DFT results

Calculations on the (010) surface of SrSnS3 (Pnma) (3.9 Å film) with GGA-PBE yield an electron affinity (EA) of 3.88 eV.
Calculations on the BeZnSTe (11-20) surface (R3m) (5.9 Å film) with HSE06@PBE yield an electron affinity (EA) of 3.78 eV.
With GGA-PBEsol, we obtain for the KO₃Br (11-20) surface (R3m) (11.8 Å film) an electron affinity (EA) of 2.52 eV.
With GGA-PBE, we obtain for the Rb₅H₄Cl (001) surface (I4/mmm) (6.2 Å film) an electron affinity (EA) of 0.84 eV.
With r²SCAN, we obtain for the (010) surface of MgZn2O3 (Imm2) (14.5 Å film) an electron affinity (EA) of 4.20 eV.
With GGA-PBE, we obtain for the MgZnO₂ (110) surface (P4/mmm) (4.3 Å film) an electron affinity (EA) of 3.44 eV.
Calculations on the SnSi₂CGe₂ (100) surface (Imm2) (3.8 Å film) with GGA-PBEsol yield an electron affinity (EA) of 4.13 eV.
Calculations on the SnSiO₄ (110) surface (C222₁) (15.3 Å film) with GGA-PBEsol yield an electron affinity (EA) of 5.77 eV.
Calculations on the Y₂ScInN₄ (11-20) surface (R-3m) (6.7 Å film) with GGA-PBEsol yield an electron affinity (EA) of 2.25 eV.
Calculations on the InAlSbAs (11-20) surface (P3m1) (19.7 Å film) with vdW-DF-C09 yield an electron affinity (EA) of 4.36 eV.
Calculations on the SnSeS (110) surface (Imma) (5.4 Å film) with HSE06@PBE yield an electron affinity (EA) of 4.63 eV.
Calculations on the (010) surface of BaAg2TiS4 (I222) (3.5 Å film) with r²SCAN yield an electron affinity (EA) of 4.01 eV.
With DFT-LDA, we obtain for the (11-20) surface of GaBAsSb (R3m) (3.8 Å film) an electron affinity (EA) of 4.29 eV.
Calculations on the RbCuTe (100) surface (P4/nmm) (11.8 Å film) with GGA-PBE yield an electron affinity (EA) of 2.26 eV.
Calculations on the BiSb₃SeTe₅ (010) surface (Cm) (4.3 Å film) with HSE06@PBE yield an electron affinity (EA) of 3.31 eV.
With GGA-PBEsol, we obtain for the SiGeO₄ (100) surface (P2₁) (13.0 Å film) an electron affinity (EA) of 5.65 eV.
Calculations on a freestanding sheet of β-ZrNCl (2 layers) with GGA-PBEsol yield an electron affinity (EA) of 4.82 eV.
Calculations on the GeSi₃ (010) surface (Pmc2₁) (6.7 Å film, hydrogen-capped) with GGA-PBEsol yield an electron affinity (EA) of 3.59 eV.
Calculations on the YAl₂N₃ (110) surface (Cmc2₁) (5.0 Å film) with GGA-PBEsol yield an electron affinity (EA) of 1.75 eV.
With GGA-PBEsol, we obtain for the (11-20) surface of Sr2CaF6 (P-3m1) (7.9 Å film) an electron affinity (EA) of 0.66 eV.
With PBEsol+D3(BJ), we obtain for a freestanding sheet of Al₃In₃Se₄S₂ (remark: doubtful) an electron affinity (EA) of 4.05 eV.
Calculations on the (111) surface of alpha-Sn (Fd-3m) (3.8 Å film, hydrogen-capped) with PBEsol+D3 yield an electron affinity (EA) of 4.10 eV.
Calculations on the TlSe-type TlInS₂ (100) surface (I4/mcm) (7.7 Å film) with r2SCAN+rVV10 yield an electron affinity (EA) of 4.63 eV.
With PBE+D3, we obtain for a sheet of As2Sb2SeTe5 (Pm) (1 layer) (remark: doubtful) an electron affinity (EA) of 4.03 eV.